DFT results

MoCrN₂ in P4/mmm was studied in PET-OMat-S (machine-learned potential), where its C11 equals 329.4 GPa, its C12 equals 255.8 GPa, its C13 equals 134.9 GPa, its C33 equals 495.0 GPa and its C44 equals -4.19 GPa.

Ga2AlNSb2 in P3m1 was studied in PET-OMat-S (machine-learned potential), where its C11 equals -18.62 GPa, its C12 equals 119.8 GPa, its C13 equals 36.62 GPa, its C33 equals 104.4 GPa and its C44 equals 4.39 GPa.

Na₂SeO in P6̄m2 was studied in SevenNet-0 (machine-learned potential), where its C11 equals 24.11 GPa, its C12 equals 57.31 GPa, its C13 equals 16.88 GPa, its C33 equals 49.83 GPa and its C44 equals 10.18 GPa.

Within SevenNet-0 (machine-learned potential), Ba in Im-3m is found to have a C11 of -6.71 GPa, a C12 of 16.96 GPa and a C44 of 16.18 GPa. Experimentally, it has a C11 of 12.6 GPa (single crystal), a C12 of 8 GPa (single crystal) and a C44 of 9.5 GPa (single crystal).